CCSD(T)//ωB97X-D3(BJ) gives the gas-phase dissociative ionization e⁻ + PH(NHMe)2 → PH(NHMe) + NHMe⁺ (rearranged) + 2 e⁻ (remark: not checked against measurements) a thermochemical threshold energy at 0 K of 9.11 eV.